Simulation summary

Within HISS, MgS (magnesium sulphide) [Pmmn, no. 59] is found to have a calculated lowest direct bandgap of 4.978 eV.
Within HSE06 hybrid DFT, Ca2AuO2Cl [R-3m, no. 166] is found to have a calculated lowest direct bandgap of 4.118 eV.
Within DFT (PBEsol), HgMg3S3Se [R3m] is found to have a calculated lowest direct bandgap of 1.069 eV.
CdAl4P4S [R3m] was studied in r2SCAN meta-GGA, where its calculated lowest direct bandgap equals 2.846 eV.